First-principles data

the aqueous cleavage of the Si-O bond of Si(GeH3)3-OH (a cluster model of SiGe) by HF2⁻, 3 further explicit waters, etchant at 1 mol/L, associative path by LC-ωPBE-D3(BJ)/SMD//B3LYP-D4 (remark: this method missed its lab check) -> ΔG(separated reactants → reactant complex) at 25 °C 23.0 kJ mol⁻¹, ΔG(separated reactants → TS1) for Si-F formation with 2 H transfers at 25 °C 52.4 kJ mol⁻¹, relative Gibbs energy of the intermediate adduct (25 °C, separated reactants taken as zero) 45.4 kJ mol⁻¹, relative Gibbs energy of the post-reaction complex (25 °C, separated reactants as zero) 13.1 kJ mol⁻¹
corundum-type gallium oxide, substitutional As on the O site (As_O), orientationally averaged, +5 charge state, As displaced on relaxation into an interstitial–vacancy-like pair, without phonon–carrier scattering by r2SCAN + T-matrix and Boltzmann transport (remark: this method missed its lab check on dopants that give free carriers; the defect's scattering is probably a little low; rough, as it's largely extrapolated to long waves; rough, as a distortion around the defect is nearly unstable) -> lattice thermal conductivity at room temperature for a defect concentration of 1 × 10²¹ cm⁻³ 3.46 W m⁻¹ K⁻¹